Mg6Pt2In (Immm, no. 71) by r²SCAN => mean Bader charge (Mg) 1.45 e, mean Bader charge (Pt) -3.25 e, mean Bader charge (In) -2.19 e
BiMoO4F (P21/c, no. 14) by r2SCAN shifted to the HSE06 gap => refractive index at 589 nm (at 31° from c) 2.15, refractive index at 589 nm (along b) 2.22, refractive index at 589 nm (at 55° from a) 2.23
C7H12N12O4S (P-1) by r2SCAN+rVV10 => distance to the next valence band 0.00 eV
Cs2NaAs7 (P21/c, no. 14) by r2SCAN+rVV10 => electron mass (at 20° from [101]) 0.73 m_e, electron mass (along b) 0.92 m_e, electron mass (at 12° from [10−1]) 2.4 m_e
YbGe2VO7 (P1) by r2SCAN+U => magnetic moment 0.0 μB/atom
C8H7NO2S (P21/c, no. 14) by r2SCAN+rVV10 => nearest neighbours (C–H) 1.08 Å, nearest neighbours (C–N) 1.16 Å, nearest neighbours (C–C) 1.38 Å, nearest neighbours (O–S) 1.43 Å
Sc2AuAl (Amm2, no. 38) by r²SCAN => mean Bader charge (Sc) 1.51 e, mean Bader charge (Au) -2.43 e, mean Bader charge (Al) -0.59 e
Rb2LaScS4 (P2/m, no. 10) by HSE => calculated band gap 3.0 eV
CaAg2Al2 (P4/nmm, no. 129) by r²SCAN => shear modulus 21.3 GPa, Young's modulus 58.0 GPa, Poisson ratio 0.36, density 4.99 g/cm³, hydrostatic bulk modulus 68.8 GPa, universal anisotropy index 1.1
Fr3PoF8 (I-42m, no. 121) by r²SCAN => formation energy -2.6 eV/atom
Na2PbCl6 (R-3, no. 148) by r2SCAN + spin-orbit coupling => valence spin splitting 0.00 meV, valence spin splitting coefficient α 0.00 eV Å, conduction spin splitting 0.00 meV, conduction spin splitting coefficient α 0.00 eV Å
Li2LaBiSe4 (P2/m, no. 10) by r2SCAN+rVV10 => hole mass (at 11° from [10−1]) 0.19 m_e, hole mass (at 14° from [101]) 0.61 m_e, hole mass (along b) 1.0 m_e
Tl2SrNpF8 (Pmmm) by r2SCAN+U => site moments (Np) 2.61 μB
Pt6Ge5 (P21/m, no. 11) by r²SCAN => elastic constant (C46) 0.5 GPa
ErCo2Ge2 (I4/mmm, no. 139) by r²SCAN => interband ε2 (3 eV) 11, interband ε2 (5 eV) 8.8
VCoIr2 (P4/mmm) by r²SCAN => absorption of a small sphere in water (400 to 700 nm) 6.7 μm²/μm³, absorption of a small sphere in water (700 to 1350 nm) 2.2 μm²/μm³
VNi2Pt (I-4m2) by r²SCAN => interband ε2 (0.5 eV) 39, interband ε2 (0.75 eV) 47, interband ε2 (1 eV) 43, interband ε2 (1.25 eV) 46, interband ε2 (1.5 eV) 44, interband ε2 (2 eV) 52
MnRhAs2 (Pmc21, no. 26) by r²SCAN => resistivity times mean free path along worst axis 34.8 ×10⁻¹⁶ Ω m²
La8IrPd2 (C2/m) by r²SCAN => bulk modulus 30 GPa
C18H15FN2O2 (P-1) by HSE => calculated band gap 3.8 eV
TlFeTiS3 (P-1, no. 2) by r²SCAN => electron density of states mass 2.8 m_e, effective density of conduction states at 300 K 1.2e+20 per cm³, distance to the next conduction band of its spin 0.07 eV, hole mass 6.3 m_e, hole density of states mass 5.6 m_e, effective density of valence states at 300 K 3.3e+20 per cm³
SrNiZn (C2/m, no. 12) by r²SCAN => resistivity times mean free path along worst axis 27.5 ×10⁻¹⁶ Ω m²
Ra2CaC6O6N6 (R-3, no. 148) by r2SCAN shifted to the HSE06 gap => refractive index at long wavelengths 1.82, electronic permittivity 3.32, refractive index at 589 nm 1.85, birefringence at long wavelengths 0.303, birefringence at 589 nm 0.328, Abbe number 38
Mg2MnN2 (C2/m) by r²SCAN => shear modulus 70.6 GPa, Young's modulus 173 GPa, Poisson ratio 0.23, density 3.69 g/cm³, hydrostatic bulk modulus 95.6 GPa, universal anisotropy index 0.91